First-principles data

| compound | symmetry | method | remark | ΔEf [eV/atom] |
|---|---|---|---|---|
| Ga4Sn3Pb | I-42m | r2SCAN+SOC | doubtful: it includes the strain energy of another functional's geometry | 0.17 |
| SnHgSTe | R3m | DFT-LDA | - | -0.14 |
| KScZr2O6 | Pmm2 | MACE-MPA-0 (machine-learned potential) | - | -3.14 |
| Li5Bi | R32 | DFT (PBE) | - | -0.28 |